First-principles data

1. freestanding (-101)-oriented monoclinic HfO2 (P21/c) thin film with a thickness of 8 cation layers, H2O uptake: 2 per 35 Å² per face: r2SCAN+rVV10 (remark: the same calculation in HSE06 missed its lab check; sensitive to the arrangement of H; the k-mesh can miss a band edge) ionisation energy (from the bulk band edge, mean of both faces) 6.55 eV
2. a free-standing (110) film of 8 cation layers cut from monoclinic (P21/c) Hf0.5Zr0.5O2, Hf and Zr in alternate planes, with 5 H2O taken up on each face per 38 Å² cell: one-shot HSE06 on r2SCAN+rVV10 orbitals and geometries (remark: not checked against measurements; some molecules are loosely bound and turn easily; sensitive to the arrangement of H; the k-mesh can miss a band edge) ionisation energy (face with the higher vacuum level) 7.61 eV, ionisation energy (face with the lower vacuum level) 7.37 eV, electron affinity (face with the higher vacuum level) 1.91 eV, electron affinity (face with the lower vacuum level) 1.67 eV, theoretical band gap (counting any surface states) 5.70 eV
3. free-standing ZrO2 slab (parent phase: polar orthorhombic Pca21, orientation: (101), cation layers: 8), polarization along c, 1 F⁻ adsorbed on the positive surface and 1 O replaced by F on the negative surface per 37 Å² cell: one-shot HSE06 on r2SCAN+rVV10 orbitals and geometries (remark: this method missed its lab check; the k-mesh can miss a band edge) ionisation energy (from the bulk band edge, polarization's positive face) 7.63 eV, ionisation energy (from the bulk band edge, polarization's negative face) 8.31 eV